formula	system	functional	remark	trap level E_t(+2/+1) above E_V of monoclinic ZrO2 [eV]	trap level E_t(+1/0) above E_V of monoclinic ZrO2 [eV]
an O vacancy near the interface of monoclinic ZrO2(001) on amorphous SiO2	4.9 Å into the amorphous SiO2 from interface 1, at a site bonded to 2 Si	HISS	one site in one model; a metastable level in HSE06; the same calculation in HSE06 missed its lab check	2.63	1.85